Computed values

HISS predicts that the In–vacancy complex (In_Ga–Vac_N) in wurtzite GaN [P63mc, no. 186] (net magnetization 0 μB (q = +1), 1 μB (q = 0)) (remark: this method missed its lab check) has a (0/+) donor level above the valence band of 3.55 eV and a (0/+) donor level below the conduction band of 0.51 eV.

rev-vdW-DF2 predicts that h-BN (monolayer, free-standing), defect: Y_N (remark: the same atoms are lower as another defect; such values missed their lab check) has a (0/+) donor level above the valence band of 1.38 eV and a vacuum-aligned ε(+1/0) of -4.59 eV.

PBEsol on r2SCAN geometries predicts that an extra Au atom in amorphous As2Se3 (mean over cells' lowest sites) (remark: not checked against measurements; a learned potential made the glass; the guest binds to a flaw of the glass in some cells; a charge between them is left out, as it didn't stay on the guest; inside a band) has a (+/3+) transition level above the valence band of -0.20 eV.

DFT-HSE06 predicts that interstitial O in amorphous In-Ga-Zn oxide (In:Ga:Zn = 4:1:1) (mean over sites) (remark: a learned potential made the glass; not checked against measurements, and a related check on crystals missed) has a (2-/0) transition level above the valence band of 1.53 eV.

DD-r2SCAN gives the C–H complex (C_O–H_i) in monoclinic HfO2 [P21/c, no. 14] (at the O site with 4 Hf neighbors (average distance 2.20 Å), spin moment 1 μB in the 0 charge state and 0 μB in the -1 charge state, with the 0 charge state in a metastable structure) (remark: one charge is never the lowest (negative U)) a (-/0) acceptor level above the valence band of 3.13 eV and a (-/0) acceptor level below the conduction band of 3.45 eV.

DFT-HSE06 predicts that interstitial As in 3C-SiC [F-43m] (remark: a lower state may be missing; the guest may have taken a host atom's site; this method missed its lab check) has a (+/2+) double donor level above the valence band of 1.17 eV and a (+/2+) double donor level below the conduction band of 1.05 eV.

G0W0@r2SCAN + r2SCAN+rVV10 relaxation energies gives Si at the Mo position in 2H-MoS2 [P63/mmc, no. 194] (remark: not converged with the cell's size; not checked against measurements) a (2-/-) double acceptor level above the valence band of 0.81 eV.

HISS predicts that a Si vacancy defect in Si2N2O [Cmc21, no. 36] (net magnetization 1 μB (q = -3), 0 μB (q = -4)) (remark: an unsure charge correction; this method missed its lab check) has a (4-/3-) transition level above the valence band of 5.03 eV and a (4-/3-) transition level below the conduction band of 2.40 eV.

DD-RSH-CAM predicts that O in an interstitial position in Ta3N5 [Cmcm, no. 63] (remark: a lower state may be missing; this method missed its lab check) has a (2-/0) transition level above the valence band of 1.84 eV and a (2-/0) transition level below the conduction band of 0.46 eV.

r2SCAN+rVV10 gives I_S in free-standing monolayer 1T-SnS2 (remark: depends on the cell's size; such values missed their lab check) a (-/0) acceptor level above the valence band of 2.10 eV, a (-/0) acceptor level below the conduction band of -0.15 eV and a vacuum-aligned ε(0/-1) of -5.01 eV.

dielectric-dependent range-separated hybrid r2SCAN predicts that a double S vacancy on adjacent sites of one atomic plane in an isolated puckered SnS monolayer (remark: the same atoms are lower as another defect; one charge is never the lowest in HSE06 (negative U); such values missed their lab check) has a (0/+) donor level above the valence band of 1.25 eV, a (0/+) donor level below the conduction band of 1.84 eV and a vacuum-aligned ε(+1/0) of -4.43 eV.

DFT-r2SCAN predicts that Ni in an interstitial position in alpha-Al2O3 [R-3c, no. 167] (most stable geometry for each charge state) (remark: not checked against measurements) has a (+/2+) double donor level above the valence band of 3.83 eV, a pressure coefficient of the energy separation from the VBM up to the (+2/+1) level of -5 meV/GPa and a d[E_C − ε(+2/+1)]/dP of 55 meV/GPa.

DFT-r2SCAN predicts that Sn on Si's site in alpha-quartz SiO2 [P3221] (net spin 0 μB at charge 0 and 1 μB at charge -1) (remark: the same atoms are lower as another defect; this method missed its lab check) has a (-/0) acceptor level above the valence band of 5.22 eV and a (-/0) acceptor level below the conduction band of 1.39 eV.

DD-RSH-CAM predicts that interstitial C in HfZrO4 [P21] (an ordered alloy) (remark: a lower state may be missing; a charge may not be stable; this method missed its lab check) has a (2-/-) double acceptor level above the valence band of 4.47 eV and a (2-/-) double acceptor level below the conduction band of 2.27 eV.

DFT-HSE06 predicts that Sn at the Zr position in ZrO2 [Pca21, no. 29] (remark: the host's gap may be too narrow) has a (2-/0) transition level above the valence band of 4.33 eV and a (2-/0) transition level below the conduction band of 1.20 eV.

r2SCAN+rVV10 + spin-orbit coupling gives Si-site Sn in free-standing MoSi2N4 single layer (remark: an unsure charge correction; such values missed their lab check) a (2-/-) double acceptor level above the valence band of 1.54 eV, a (2-/-) double acceptor level below the conduction band of 0.37 eV and a vacuum-aligned ε(-1/-2) of -3.94 eV.

r2SCAN with HSE06 band edges gives Ag at the In position in bixbyite In2O3 (Wyckoff position 24d, coordinated by 6 O at an average distance of 2.19 Å) (remark: less sure for a partly filled d or f shell; the carriers may be the host's own; a charge may not be stable; the host's gap may be too narrow) a (+/2+) double donor level above the valence band of 0.46 eV and a (+/2+) double donor level below the conduction band of 2.14 eV.

HISS predicts that C at the O position in monoclinic Ga2O3 (at the O site with 3 Ga neighbors (average distance 1.91 Å), spin moment 1 μB in the +3 charge state and 0 μB in the +2 charge state, with the +3 charge state in a metastable structure) (remark: it has rearranged away from the named sites; one charge is never the lowest (negative U); this method missed its lab check) has a (2+/3+) triple donor level above the valence band of 2.27 eV and a (2+/3+) triple donor level below the conduction band of 3.12 eV.

G0W0@r2SCAN + r2SCAN relaxation energies predicts that C on N's site in ScAl7N8 [Cm] (an ordered alloy, on the 4b site with 3 Al + 1 Sc neighbours at a mean 1.91 Å) (remark: an unsure finite-size correction; the host's gap may be too narrow; not converged with the cell's size; not checked against measurements) has a (3+/4+) transition level above the valence band of 0.55 eV.

dielectric-dependent range-separated hybrid r2SCAN predicts that Pd adatom on a freestanding 2H-MoSe2 monolayer (remark: the defect holds the carrier little better than the perfect sheet does; such values missed their lab check) has a (-/0) acceptor level above the valence band of 2.47 eV, a (-/0) acceptor level below the conduction band of -0.03 eV and a vacuum-aligned ε(0/-1) of -3.52 eV.

r2SCAN+rVV10 gives Te-site P in free-standing 2H-WTe2 single layer (remark: such values missed their lab check) a (0/+) donor level above the valence band of -0.22 eV, a (0/+) donor level below the conduction band of 1.40 eV, a vacuum-aligned ε(+1/0) of -5.10 eV, a (-/0) acceptor level above the valence band of 0.42 eV, a (-/0) acceptor level below the conduction band of 0.76 eV and a vacuum-aligned ε(0/-1) of -4.46 eV.

DFT-HSE06 predicts that interstitial B in 2H-WSe2 [P63/mmc] (remark: a lower state may be missing; a charge may not be stable; this method missed its lab check) has a (0/+) donor level above the valence band of 0.54 eV, a (0/+) donor level below the conduction band of 0.97 eV, a (-/0) acceptor level above the valence band of 0.77 eV and a (-/0) acceptor level below the conduction band of 0.74 eV.

rev-vdW-DF2 predicts that Te_S in free-standing monolayer 1T-ZrS2 (remark: such values missed their lab check) has a (0/2+) transition level above the valence band of -0.13 eV, a (0/2+) transition level below the conduction band of 1.27 eV and a vacuum-aligned ε(+2/0) of -6.73 eV.

DFT-HSE06 predicts that B in an interstitial position in wurtzite AlN [P63mc, no. 186] (remark: a lower state may be missing; the host's gap may be too narrow; this method missed its lab check) has a (-/0) acceptor level above the valence band of 4.40 eV, a (-/0) acceptor level below the conduction band of 1.19 eV, a (2-/-) double acceptor level above the valence band of 4.95 eV, a (2-/-) double acceptor level below the conduction band of 0.64 eV, a (3-/2-) triple acceptor level above the valence band of 5.29 eV and a (3-/2-) triple acceptor level below the conduction band of 0.30 eV.